ZrTiSi2 [Pmn21, #31] / PBEsol / density of states within about 0.2 eV of the Fermi level 0.307 states/eV per atom
Pb4S3O, sheet / PBE / formation energy -0.4 eV/atom
In2AlSb2As [P3m1], neutral O interstitial, 24-atom cell / PBEsol / largest shift of a host atom 0.472 Å
PdPt5Ge3 [Amm2] / MACE-MPA-0 (machine-learned potential) / lowest optical phonon at the zone centre (negative if imaginary) 42.29 cm⁻¹